First-principles data

[r2SCAN+rVV10] BPSG oxide with atomic ratios B/Si = 3/14 and P/Si = 2/14 (simulation cell Si28B6P4O75), reaction B-O + H2S → B-SH + H-O of one molecule with one B-O bond, at one 1.36 Å bond picked for a low product, with the attacked B bonded to 3 O, and the leaving O to 1 B and 1 Si at an angle of 149° to the bond (remark: this method missed its lab check on reaction energies; the glass is a bond-switching model; other bonds change too): reaction energy relative to the gas-phase molecule and the pristine glass (negative = exothermic) = -0.11 eV
[optB88-vdW//rev-vdW-DF2] reaction Hf(CH3NCH2)(N(CH3)2)2(Cp)* → Hf(N(CH3)2)2(Cp)* + CH3NCH2* on Si-terminated HfSi(210) (axes b < c < a) (remark: this method puts whole depositions too far uphill): reaction energy with each species adsorbed separately = -0.80 eV
[rev-vdW-DF2] the reaction cyclo[CH2CHCHCHCHCHCHCH]* + O* → cyclo[CCHCH2CHCHCHCHCH]* + OH* on Rh(100) (remark: not checked against measurements): reaction energy with each species adsorbed separately = 0.20 eV
[rev-vdW-DF2] reaction ScCp3* → ScCp2* + (Cp)* on Sc/Si-terminated ScSi(010) (axes c < a < b) (remark: this method puts whole depositions too far uphill; an adsorbate's ring lies on the surface, and has nearly left its metal): reaction energy with each species adsorbed separately = -1.10 eV
[r2SCAN on r2SCAN+rVV10 geometries] AlN glass, reaction Al-N + CH3OH → Al-OCH3 + H-N of one molecule with one Al-N bond, at one 1.92 Å bond picked as typical, with the attacked Al bonded to 4 N, and the leaving N to 4 Al at angles of 102°, 106° and 124° to the bond (remark: the same calculation in r2SCAN+rVV10 missed its lab check on reaction energies; a learned potential made the glass; other bonds change too; the search is unsure in glasses with a metal; the molecule falls apart with no barrier; the attacked bond doesn't fully break): reaction energy relative to the gas-phase molecule and the pristine glass (negative = exothermic) = 5.02 eV
[rev-vdW-DF2] surface decomposition of CH2CN* to CHCN* + H* on the Al termination of NiAl(100) (remark: not checked against measurements): reaction energy with each species adsorbed separately = 0.27 eV
[rev-vdW-DF2//r2SCAN+rVV10] (001) surface of CuCl2, ligand transfer Cl* + Sn(acac)2 → acac* + SnCl(acac), which hands acac to a top Cu atom (originally bonded to 4 Cl), 1.67 nm² cell (remark: not checked against measurements; a lower magnetic state may exist; its electronic state is in doubt): reaction energy from the separated reactants to the separated products, in the surface's lowest form found = 0.57 eV
[r2SCAN on r2SCAN+rVV10 geometries] Zn2SiO4 glass, reaction Si-O + CH3OH → Si-OCH3 + H-O of one molecule with one Si-O bond, at one 1.66 Å bond picked as typical, with the attacked Si bonded to 4 O, and the leaving O to 2 Si and 1 Zn at angles of 120° and 121° to the bond (remark: the same calculation in r2SCAN+rVV10 missed its lab check on reaction energies; a learned potential made the glass; other bonds change too; the search is unsure in glasses with a metal; includes a lasting rearrangement of the glass): reaction energy relative to the gas-phase molecule and the pristine glass (negative = exothermic) = 2.77 eV
[RPBE//r2SCAN+rVV10] H-terminated diamond(111) with one H per top C atom, etch step (*C)3CH + I(g) → (*C)3C• + HI(g) (I• taking H), 0.88 nm² cell (remark: not checked against measurements; without the halogen atom's spin-orbit coupling): net reaction energy including product desorption, relative to the separated reactants = 0.90 eV
[RPBE//r2SCAN+rVV10] Cl-terminated Ge(111) (one Cl per surface Ge atom), etch step (*Ge)3GeCl + F(g) → (*Ge)2GeClF + *Ge• (F• breaking the Ge-Ge back bond), 1.25 nm² cell (remark: not checked against measurements): product energy relative to the separated reactants = -1.99 eV
[RPBE//r2SCAN+rVV10] otherwise H-covered Ge(001)-2×1, reaction CH3* + H* → CH4(g) (recombinative desorption) at the two atoms of one dimer (Ge-CH3 and Sn-H), 2.56 nm² cell (remark: not checked against measurements; the surface rearranged as it relaxed): reaction energy ΔE_r to the isolated products = -0.01 eV, reaction energy with products still adsorbed = 0.12 eV, desorption energy of the volatile product = -0.13 eV
[PBE0-D3(BJ) on r2SCAN+rVV10 geometries] non-crystalline silicon oxycarbide containing 9 atom % C but no H (simulation cell Si42C10O64), reaction Si-C + HBr → Si-Br + H-C of one molecule with one Si-C bond, at one 1.89 Å bond picked as typical, with the attacked Si bonded to 2 O and 2 C, and the leaving C to 4 Si at angles of 82°, 112° and 120° to the bond (remark: the same calculation in r2SCAN+rVV10 missed its lab check on reaction energies; the glass is a bond-switching model): reaction energy relative to the gas-phase molecule and the pristine glass (negative = exothermic) = 1.26 eV
[RPBE//rev-vdW-DF2] the reaction MoCp(CO)(NO)* → MoCp(NO)* + CO* on Mo(111) (remark: this method puts whole depositions too far uphill): reaction energy with each species adsorbed separately = 0.29 eV
[HSE06-D3(BJ)//r2SCAN+rVV10] Cl-terminated Si0.5Ge0.5(100)-(2×1) with one Cl per dimer atom, etch step (*Si)SiCl3 → *SiCl + SiCl2(g) (SiCl2 leaving; once the site has reacted with 2 Cl2), at the Si that starts bonded to Cl at 2.05, Cl at 2.05, Cl at 2.06 and Si at 2.46 Å, whose 2.06 Å bond breaks, whose 2.46 Å bond breaks, 1.22 nm² cell (remark: r2SCAN+rVV10 missed its lab check on desorption; includes the strain of a crowded layer; may include the relief of strain in an etched pit; one random arrangement of the alloy): energy of reaction to form the isolated products = 1.18 eV, E_des of the gaseous product = 0.49 eV
[rev-vdW-DF2 on r2SCAN+rVV10 geometries] a-SiO2 with OH:Si = 1:6 (Si36O75H6 cell), reaction Si-OH + CH3OH → Si-OCH3 + H2O of one molecule with one Si-OH bond, at one 1.61 Å bond picked for a low transition state, with the attacked Si bonded to 4 O, and the leaving O to 1 H and 1 Si at an angle of 121° to the bond (remark: the same calculation in r2SCAN+rVV10 missed its lab check on reaction energies; the glass is a bond-switching model; includes a lasting rearrangement of the glass): energy change on reaction (starting from the free gas and the empty glass, by-product lost to the gas phase, negative if energetically favoured) = 0.35 eV
[RPBE//rev-vdW-DF2] elementary step *SiHCl3 → *SiHCl2 + *Cl on the Ni/Si-terminated (010) facet of NiSi in the cell setting with b < a < c (remark: not checked against measurements): reaction energy with each species adsorbed separately = -0.50 eV